Calculated properties

According to DFT (r2SCAN), one H atom captured by the B monovacancy in hexagonal NbB<sub>2</sub> [No. 191] (H in 1-fold B coordination) (remark: the real crystal is probably full of vacancies, unlike this ideal one) has a lowest of the three local vibrational mode energies of H (host atoms fixed) of 97 meV, a H LVM energy (middle of 3 modes, fixed host) of 139 meV and an energy of the highest of the three local vibrational modes of H in a frozen host lattice of 186 meV.
According to DFT (r2SCAN), H<sub>i</sub> diffusion in cubic NiSi<sub>2</sub> [No. 225] (at the highest-energy saddle point for 3D diffusion, H coordinated by 2 Si and 2 Ni) has a lower H vibrational frequency ħω normal to the jump path in a rigid host lattice of 65 meV and a higher H vibrational frequency ħω normal to the jump path in a rigid host lattice of 211 meV.